Calculated properties

InGa₄N₂As₃ (R3m) by N12 → calculated band gap Eg 0.00 eV
Ba₂SnBi₅ (I4mm), on the lattice of Ba2AlBi5 by HSE06 → calculated band gap Eg 0.00 eV